PET-OMat-S (machine-learned potential) predicts that Ag2CdGeSe3Te (Cm) ((010) plane strained biaxially by +0.8%) has a strain energy E_s of 0.770 meV atom⁻¹ and a direction-averaged in-plane stress σ_ip (positive for tension) of 0.523 GPa.